Q: What does v2-sregTM give for tetragonal CuHf4Si (P4/mcc, #124)?
A: The mean density of states in a window of roughly ±0.4 eV centred on EF is 0.950 states/eV per atom.

Task: estimate the HSE12 result for monoclinic AgGa2Sc8 (C2/m, #12).
Answer: mean density of states in a window of roughly ±0.4 eV centred on EF 0.645 states/eV per atom

Task: estimate the SCAN+rVV10 result for tetragonal PTa2 (I4/mcm, #140).
Answer: mean density of states in a window of roughly ±0.4 eV centred on EF 0.576 states/eV per atom

Task: estimate the BEEF-vdW result for a substitutional molybdenum impurity at the tantalum site in L12 Rh3Ta (substitution level 1/8).
Answer: mean density of states in a window of roughly ±0.4 eV centred on EF 0.639 states/eV per atom

Task: estimate the DFT-r2SCAN result for a substitutional hafnium impurity at the zirconium site (8-fold site) in hexagonal Pb3Zr5 (P6_3/mcm, #193) (substitution level 1/20).
Answer: mean density of states in a window of roughly ±0.4 eV centred on EF 0.641 states/eV per atom

Task: estimate the vdW-DF3-opt2 result for a substitutional arsenic impurity at the nitrogen site (site 2 of 5) in rhombohedral Hf3N5TiZr (R3m, #160) (substitution level 1/20).
Answer: mean density of states in a window of roughly ±0.4 eV centred on EF 0.336 states/eV per atom

Task: estimate the SG4 result for orthorhombic FeHf3 (Cmcm, #63).
Answer: mean density of states in a window of roughly ±0.4 eV centred on EF 1.174 states/eV per atom

Task: estimate the DFT-PBEsol result for cubic NTaTi3 (Pm-3m, #221).
Answer: mean density of states in a window of roughly ±0.4 eV centred on EF 0.648 states/eV per atom

Task: estimate the DFT-PBEsol result for a neutral Ti vacancy (site 2 of 3) in Ti6TaAlC4 (P-6m2) (48-atom cell).
Answer: mean density of states in a window of roughly ±0.4 eV centred on EF 0.449 states/eV per atom

Q: What does AM05 give for tetragonal FeMg6MnO8 (P4/mmm, #123)?
A: The mean density of states in a window of roughly ±0.4 eV centred on EF is 0.224 states/eV per atom, the near-EF spin polarization is 78.89 % and the largest atomic spin magnetic moment is 4.218 μ_B.

Q: What does r2SCAN+SOC give for neutral antisite niobium on the nickel sublattice (site 3 of 3) in hexagonal NbNi7 (P-6m2, #187) (24 atoms per supercell) (remark: doubtful: the average over energy may be far from the value at the Fermi level itself, and can even change the other way)?
A: The mean density of states in a window of roughly ±0.4 eV centred on EF is 1.030 states/eV per atom.

Task: estimate the HISS result for antiperovskite InNSc3 (Pm-3m, #221).
Answer: mean density of states in a window of roughly ±0.4 eV centred on EF 0.397 states/eV per atom